compound & space group & system & theory & remark & result \\
\hline
TiCuAl2 & P4/mmm & - & r2SCAN & without LO-TO splitting & highest optical phonon frequency at Γ 387 1/cm \\
NaSr₂CsCl₆ & R3 & at the lattice parameters of NaSr₂TlCl₆ & PBEsol & - & lowest optical-branch frequency at the BZ center (negative for an imaginary mode) 39.78 1/cm; direction-averaged optical dielectric constant 2.679; directionally averaged long-wavelength refractive index 1.637; optical anisotropy Δn (ne − no) -0.008 \\
CdScAsSe & R3m & - & r2SCAN & without LO-TO splitting & highest optical phonon frequency at Γ 265 1/cm \\
GdSnO & C2/m & - & r2SCAN & - & polycrystalline P-wave velocity 4.258 km/s; transverse acoustic velocity vT in polycrystalline form 2.385 km/s; Debye temperature ΘD from the average sound velocity 285.7 K \\
CsAgS & P6₃/mmc & - & r2SCAN & without LO-TO splitting & highest optical phonon frequency at Γ 187 1/cm \\
Al2Te2BrI & P1 & - & AFQMC & - & cohesion energy 3.233 eV per atom \\
Li4BaP2 & R-3m & - & PBEsol & - & lowest optical-branch frequency at the BZ center (negative for an imaginary mode) 91.16 1/cm; direction-averaged optical dielectric constant 8.560; directionally averaged long-wavelength refractive index 2.926 \\
TaVN₂ & P31m & - & PBEsol & - & D_calc 10.60 g/cc; mean nearest-neighbor separation 2.002 Å; a-axis length 5.044 Å; lattice parameter c 5.544 Å; average distance from the V site to its first coordination shell 2.025 Å \\
Sr₂CaI₆ & P-62m & - & PBEsol & - & direction-averaged optical dielectric constant 5.051; directionally averaged long-wavelength refractive index 2.248; optical anisotropy Δn (ne − no) -0.041 \\
ordered Ca₀.₂₅Sr₀.₇₅S & P4/mmm & (100) in-plane biaxial strain of -1.5% & CHGNet 0.3.0 (machine-learned potential) & - & elastic strain energy 2.331 meV atom⁻¹; mean in-plane stress (negative in compression) -0.934 GPa \\
In3Ga4P6As & R3m & -3% biaxial strain in the (0001) plane & r2SCAN+D3(BJ) & - & theoretical direct band gap 1.257 eV \\
ordered In₀.₅Ga₀.₅Se & P3m1 & under 0.5 GPa pressure & HSE06+D3 & - & theoretical Eg 1.30 eV \\
HgZn3S2Te2 & P3m1 & - & MACE-MPA-0 (machine-learned potential) & - & polycrystalline shear modulus in the Voigt-Reuss-Hill approximation 10.87 GPa; isotropic Young's modulus in the Voigt–Reuss–Hill (VRH) scheme 29.96 GPa; elastic modulus C11 53.84 GPa; elastic modulus C12 33.53 GPa; elastic modulus C13 27.71 GPa; elastic modulus C33 87.62 GPa \\
MgNbZn2 & Fm-3m & - & HSE12 & without LO-TO splitting & highest optical phonon frequency at Γ 267 1/cm \\
Cs₂SCl₄Br₂ & I4/mmm & - & PBEsol & - & effective mass of electrons 0.52 m_e \\
YAl2Ga2N5 & R3m & on the lattice of ScAl2Ga2N5 & r2SCAN+rVV10 & - & theoretical direct band gap 2.676 eV \\
Nb₂PtS₄Se₂ & P3m1 & - & r2SCAN+D3(BJ) & - & mean atomic volume 20.3 Å³ per atom \\
RbCdSbBr₃Cl₃ & P1 & -1.6% uniaxial deformation along [100] & SCAN & - & theoretical Eg 3.36 eV \\
CaRhMnSi₂ & I-4m2 & - & r2SCAN+rVV10 & - & formation energy -0.76 eV per atom \\
Hf₂Ru & P-3m1 & - & HSE06 & - & formation energy -0.36 eV per atom \\
ZnAlPSe & R3m & - & BEEF-vdW & - & mean atomic volume 22.2 Å³ per atom \\
HfVB₄ & Pmma & (2+2) SL & WC & doubtful: it includes the strain energy of another functional's geometry & formation energy -0.90 eV per atom \\
Ni2As & P4/nmm & on the lattice of Cu2As & PBEsol+DMFT & - & largest persistent d-electron local moment in the paramagnet 0.144 μ_B; maximum equal-time d-shell moment 1.027 μ_B; ratio of the quasiparticle effective mass to the band mass 1.564 \\
AgMgSn & I4mm & at the lattice parameters of AgInSn & LDA & - & N(E) within ~0.2 eV of EF 0.379 states/eV per atom \\
NaRuO₃ & P2₁/m & - & r2SCAN & - & theoretical Eg 0.00 eV \\
In₂Ga₂P₃As & Cmm2 & - & r2SCAN+SOC & - & mean atomic volume 23.5 Å³ per atom \\
Pt₃Te₂ & R32 & - & revTPSS & - & formation energy -0.17 eV per atom \\
Sr2ZnCdO2S2 & Cm & - & PBEsol & - & static relative permittivity 10.5 \\
CaSn₂Te₃ & P-3m1 & - & PBEsol & - & incompressibility 44 GPa \\
Al₂BP₂As & I-4m2 & (001) in-plane biaxial strain of -1.6% & DSH & - & theoretical direct band gap 1.683 eV \\
La₂InCd & P4/mmm & - & PBEsol & - & elastic modulus C13 47.48 GPa; elastic modulus C33 63.55 GPa; elastic modulus C44 30.93 GPa; VRH Poisson's ratio 0.343 \\
BaCdGa & P6₃/mmc & - & r2SCAN+SOC & - & formation energy -0.39 eV per atom \\